DFT-r2SCAN gives the cadmium gallium bismuth telluride CdGa4Bi4Te in #160 (ε_biax = +3% in the (11-20) plane, all other strains zero) (remark: without LO-TO splitting) a maximum zone-center phonon frequency (no LO-TO splitting) of 174 1/cm.
r2SCAN+rVV10 gives 2H-MoTe2 (+2.25% axial strain in the [1-100] direction) a strain energy of 4.407 meV atom⁻¹ and a uniaxial stress (+ tensile, − compressive) of 2.494 GPa.
rev-vdW-DF2 gives Pt1 S2 Se2 Ti1 in #164 a density of states N(E) averaged over approximately EF ± 0.2 eV of 0.366 states/eV per atom.
MACE-MPA-0 (machine-learned potential) predicts that Sc2PBi in P63/mmc (at 0.5 GPa) has a lowest optical phonon frequency at Γ (imaginary shown as negative) of 55.63 1/cm.
vdW-DF3-opt2 gives As1 Ca2 P1 S6 in #146 (+1% isotropic strain within the (0001) plane) a strain energy of 1.216 meV atom⁻¹ and a mean in-plane normal stress in the tension-positive convention of 0.822 GPa.
r2SCAN-L gives the Sr-La-Ag-In compound SrLaAgIn in #216 a density of states N(E) averaged over approximately EF ± 0.2 eV of 0.756 states/eV per atom and a mean carrier speed at the Fermi energy of 3.911 10⁵ m/s.
DFT-r2SCAN predicts that the V-Al compound V3Al in #123 (-2.4% isotropic strain within the (100) plane) has a c lattice constant of 5.708 Å, a mass per unit volume of 5.567 g/cm3, an average nearest-neighbor distance of 2.565 Å, a minimum first-shell distance around Al of 2.663 Å, a maximum first-shell Al–neighbour separation r_max of 3.139 Å and a (100) out-of-plane strain of 2.355 %.
r2SCAN-L predicts that C4 Mo1 Si2 W1 in #156 has a ΔEf of 0.14 eV per atom.
HSE12s gives the Lu-Pd-Cu-Sn compound LuPdCuSn in #216 (in the ScPdCuSn lattice) (remark: without LO-TO splitting) a maximum zone-center phonon frequency (no LO-TO splitting) of 161 1/cm.
PET-OMat-S+D3(BJ) (machine-learned potential) predicts that As1 Cd1 I1 Sr1 in #166 (+2% isotropic strain within the (0001) plane) (remark: without LO-TO splitting) has a maximum zone-center phonon frequency (no LO-TO splitting) of 172 1/cm.
DFT-r2SCAN predicts that Cd1 Mg1 P1 Sb3 Si2 in #1 has a mass per unit volume of 4.426 g/cm3, an average nearest-neighbor distance of 2.467 Å, a unit-cell parameter a of 6.139 Å, a lattice constant b of 6.257 Å, a c lattice constant of 7.166 Å and an avg. distance from P to its 4 NNs of 2.429 Å.
DFT-PBEsol predicts that the cesium rubidium cerium chloride CsRb2CeCl6 in #146 has a lowest optical phonon frequency at Γ (imaginary shown as negative) of 42.44 1/cm.
EV93 gives the yttrium scandium copper oxide YScCu2O4 in #164 a calculated min. direct gap of 2.564 eV.
DFT (LDA) predicts that Cs2AgInCl6 double perovskite in Fm-3m (on the lattice of Cs2AgBiCl6) has a calculated energy band gap of 0.77 eV.
DFT-PBEsol predicts that the copper chromium scandium oxide Cu2CrScO4 in #12 has a cell volume per atom of 11.6 Å^3/atom.
DFT (LDA) gives the Sc-Rh-Au compound ScRhAu2 in #123 an incompressibility of 194 GPa.